DFT results

Compound, Case, Theory, Remark, Energy cost of dividing into two surface-bound clusters with 3 and 2 atoms [eV]
cluster of 5 platinum atoms on hydroxylated monoclinic HfO2(-111) with 2.3 terminal OH per nm² and 2.3 bridging OH per nm², "lowest form found, unreacted with the surface", r²SCAN+rVV10, this method missed its lab check; rests on an intact structure that is metastable against reacting with the surface, 2.30
monolayer MoTe2 with an adsorbed Ta_5 cluster, "lowest form found, unreacted with the surface", r²SCAN+rVV10, this method missed its lab check; rests on an intact structure that is metastable against reacting with the surface, 5.71